Simulation summary

Task: estimate the r²SCAN+rVV10 result for GeSeS (space group P-1).
Answer: mean atomic volume 28 A^3/atom

Q: What does r²SCAN give for Li₂Mn₂GaTe₅ (space group P1)?
A: The lowest energy among non-FM spin configurations, referenced to FM is 32 meV per magnetic atom.

Q: What does r²SCAN give for Ir₄Ge₃ (space group P2₁/m)?
A: The mass density is 15.07 g/cm3, the E_compound − E_competing phases is 49 meV/atom, the cohesive energy per atom is 5.97 eV atom⁻¹ and the total DOS at the Fermi energy is 0.60 per eV per atom.

Task: estimate the the RPA on formation and cohesion (on r²SCAN's orbitals) result for NaTlIn4 (space group Immm) (remark: from fcc In).
Answer: random-phase-approximation (RPA) formation energy -0.07 eV atom⁻¹

Task: estimate the r²SCAN result for WBO₄ (space group I4₁/amd).
Answer: magnetization M 0.0 μB per atom

Q: What does r²SCAN+rVV10 give for V₂MnCo₃ (space group P-3m1)?
A: The mean atomic volume is 12 A^3/atom.

Task: estimate the r²SCAN+U+rVV10 result for CrVF₇ (space group C222₁).
Answer: mean atomic volume 11 A^3/atom

Task: estimate the r²SCAN result for Ni₃Mo₈N₁₂ (space group R-3) (remark: the magnetic order is undecided).
Answer: magnetization M 0.1 μB per atom

Q: What does r²SCAN+rVV10 give for SrCuScTe3 (space group Cmcm)?
A: The bulk modulus K is 47 GPa.

Task: estimate the r²SCAN result for a (110)-oriented surface of Cs₄Sb₂IBrCl₁₀ (space group P4mm).
Answer: γ_surf 0.2 J/m²

Task: estimate the diffusion Monte Carlo on cohesion (with LDA's fixed nodes) result for lithium hydroxide (space group P4/nmm).
Answer: atomisation energy per atom calculated with diffusion QMC 3.94 eV atom⁻¹
As measured, it has a cohesive energy of 266.48 kcal/mol (single crystal, atomization enthalpy at 298.15 K).

Q: What does r²SCAN give for ordered Ba₀.₄Ca₀.₆O (space group R-3m)?
A: The mean atomic volume is 16 A^3/atom.

Task: estimate the r²SCAN result for Cu3Si3B2 (space group P-1).
Answer: heat of formation 0.1 eV atom⁻¹

Q: What does r²SCAN+U give for iron(II) oxide (space group C2/c)?
A: The shear elastic modulus is 62 GPa and the Young's modulus (Y) is 166 GPa.
As measured, FeO (wüstite, Fm-3m) has a shear modulus of 47 GPa (298 K, polycrystalline average).

Task: estimate the r²SCAN+U result for Ca4MgFe8O17 (space group C2).
Answer: shear elastic modulus 61 GPa and Young's modulus (Y) 160 GPa

Q: What does r²SCAN give for a (010)-oriented surface of wurtz-kesterite copper zinc germanium sulfide?
A: The E_vac − E_VBM is 5.2 eV.

Task: estimate the r²SCAN+rVV10 result for CaY2Te4 (space group P2/m).
Answer: magnetization M 0.0 μB per atom

Q: What does r²SCAN give for Ir₂Si₃ (space group Pbcn)?
A: The heat of formation is -0.4 eV atom⁻¹.

Q: What does isotropic Eliashberg theory in PBEsol give for Ni₂VGe (space group P6₃/mmc)?
A: The superconducting transition temperature from isotropic Eliashberg theory is 0.6 K.

Task: estimate the r²SCAN+rVV10 result for ScHg₂Sn (space group I4/mmm).
Answer: shear elastic modulus 19 GPa and Young's modulus (Y) 51 GPa

Task: estimate the r²SCAN result for FeZnGa (space group C2/m).
Answer: magnetization M 0.0 μB per atom

Q: What does r²SCAN+U give for FeMoO₃ (space group P-1)?
A: The stabilization energy of the most stable spin configuration found, collinear or not, relative to the trial's own configuration is 0.0 meV per magnetic atom, the stabilisation energy of non-collinear magnetic order at fixed crystal structure is 0.0 meV per magnetic atom, the energy gain of noncollinear order over the lowest collinear state is 0.0 meV per magnetic atom, the noncoplanar stabilization energy relative to the most stable coplanar or collinear spin configuration is 0.0 meV per magnetic atom, the E_FM − E_min (minimum over collinear and non-collinear orders) is 71 meV per magnetic atom and the magnetization allowing for noncollinear spins is 0.00 T.

Task: estimate the r²SCAN+U result for nickel orthosilicate (space group P6₃mc).
Answer: computed direct gap E_g^dir 3.76 eV

Task: estimate the HSE06+D3 result for vanadium monoselenide (space group P6₃/mmc).
Answer: magnetization M 0.0 μB per atom

Q: What does r²SCAN+rVV10 give for PbSnPo2 (space group R-3m)?
A: The heat of formation is -0.2 eV atom⁻¹.

Q: What does r²SCAN+rVV10 give for Ta₃Te₅ (space group P2₁/m)?
A: The mean atomic volume is 26 A^3/atom.

Q: What does r²SCAN give for KPtTl (space group F-43m)?
A: The magnetization M is 0.0 μB per atom.

Task: estimate the SCAN result for copper(III) oxide (space group Fdd2).
Answer: mean atomic volume 10 A^3/atom

Task: estimate the r²SCAN result for zinc antimony nitride (space group Imm2).
Answer: mean atomic volume 13 A^3/atom

Q: What does r²SCAN+rVV10 give for Y₂Ag₃Sb₃ (space group R3c)?
A: The heat of formation is -0.6 eV atom⁻¹.

Task: estimate the r²SCAN+rVV10 result for Sb₂SiTe₅ (space group P-1) (no spin).
Answer: heat of formation -0.1 eV atom⁻¹

Q: What does r²SCAN give for Mg₂ZrO₄ (space group P4₁22)?
A: The mass density is 4.10 g/cm3 and the cohesive energy per atom is 6.16 eV atom⁻¹.